MnVS3 (space group P2_1/m) by DFT (r2SCAN) => average Bader charge of Mn 1.30 e, average Bader charge of V 1.51 e, average Bader charge of S -0.94 e
MnSnGeO5 (space group C2/c) by r2SCAN+U => Vzz at the Mn nucleus 9.64 ×10²¹ V/m², asymmetry parameter η of the Mn EFG tensor 0.63, Mn NQCC (absolute value) 76.9 MHz, highest-frequency Mn NQR line 21.6 MHz, Vzz at the Sn nucleus -9.40 ×10²¹ V/m², asymmetry parameter η of the Sn EFG tensor 0.60
YScO2(O2) (space group Cm) by hybrid DFT (HSE06) => calculated smallest valence-to-conduction band separation at the same k-point 5.62 eV, calculated band gap with SOC 5.45 eV
AgFeSi2O6 (space group C2/c) by r2SCAN+U => energy offset ΔE to the next same-spin valence band 0.00 eV
Na3Tl3MgCl8 (space group R-3m) by r2SCAN+rVV10 => energy spacing of the two uppermost valence bands 0.29 eV
Ca4MgAl2Si3O14 (space group P1) by DFT (r2SCAN) => C45 0.6 GPa, C46 -0.2 GPa, C56 0.6 GPa
Li3Al2VO6 (space group C2/m) by r2SCAN+U => electron effective mass me* at 7° from a 6.7 m_e, b-axis electron effective mass 20 m_e
Mn3Ir4Al (space group Pmmm) by DFT (r2SCAN) => average Bader charge of Mn 0.96 e, average Bader charge of Ir -1.28 e, average Bader charge of Al 2.24 e
ZrNbB4 (space group P6/mmm) by DFT (r2SCAN) => reflectance (λ = 450 nm) 44 %, reflectance (λ = 550 nm) 50 %, reflectance (λ = 633 nm) 62 %, reflectance (λ = 650 nm) 62 %
Ca2LaCBi (space group P4/mmm) by r2SCAN+rVV10 => ρλ product along the least favorable axis 55.7 ×10⁻¹⁶ Ω m²
V2FeAl (space group I4/mmm) by DFT (r2SCAN) => plasma frequency ωp 2.63 eV, rms Fermi velocity ⟨v_F²⟩^(1/2) 2.41 ×10⁵ m/s, ρλ 19.1 ×10⁻¹⁶ Ω m², ωp,min 2.01 eV, maximum plasma energy ħω_p 2.89 eV, resistivity scaling figure of merit ρλ for the best axis 16.1 ×10⁻¹⁶ Ω m²
GaGeMoO6 (space group P42nm) by r2SCAN+U => first-neighbor distance r(Ge–O) 1.89 Å, first-neighbor distance r(Mo–O) 1.94 Å, first-neighbor distance r(Ga–O) 1.96 Å
C3H6N14O2 (space group P-1) by hybrid DFT (HSE06) => calculated smallest valence-to-conduction band separation at the same k-point 4.64 eV, calculated band gap with SOC 4.59 eV
Ag5Pb2O6 (space group P-31m) by DFT (r2SCAN) => occupation n_2p per O atom 4.9, centroid of the occupied O 2p PDOS (EF = 0) -4.29 eV
KTlUI6 (space group P-31c) by r2SCAN+U => first-neighbor distance r(U–I) 3.03 Å, first-neighbor distance r(Tl–I) 3.48 Å, first-neighbor distance r(K–I) 3.56 Å
CsCuUS3 (space group Cmcm) by r2SCAN+rVV10 => magnetic moment per atom 0.33 μB per atom